Calculated properties

Crystal & Symmetry & Case & Theory & Remark & Result \\
\hline
trigonal InAl$_{2}$N$_{3}$ & P-3m1, No. 164 & - & SG4 & - & cell volume per atom 9.7 Å³ per atom \\
Ti4Si3C & Pm-3m & - & DFT-HSE06 & - & S-wave velocity of the polycrystalline material 3.987 km s⁻¹; Debye temperature (elastic) 542.0 K \\
rhombohedral K$_{2}$TlAsF$_{6}$ & R3, No. 146 & - & DFT (LDA) & - & harmonic average of the effective mass of holes over crystal directions 1.183 m0 \\
tetragonal VIr & I4$_{1}$/amd, No. 141 & - & DFT-r2SCAN & - & ρ(300 K) 31.8 micro-ohm cm \\
monoclinic SrCaMgSe$_{3}$ & C2/c, No. 15 & - & AM05 & doubtful: the cell and its end members may not have kept one structure & formation energy referenced to the Immm phases of Ca$_{2}$MgSe$_{3}$ and Sr$_{2}$MgSe$_{3}$ 7.498 meV per atom \\
orthorhombic InGaTe$_{3}$ & Cmc2$_{1}$, No. 36 & uniaxial strain ε = +4.5% along [100] & r²SCAN+D3(BJ) & - & d$_{max}$ from Te to its first coordination shell 3.077 angstrom; average lateral strain -1.609 % \\
FeB-type HfSi & - & - & DFT-r2SCAN & without LO-TO splitting & top zone-centre optical mode 409 cm⁻¹ \\
trigonal CdSn$_{2}$Se$_{3}$ & P-3m1, No. 164 & - & MACE-MPA-0 (machine-learned potential) & - & cell volume per atom 26.4 Å³ per atom \\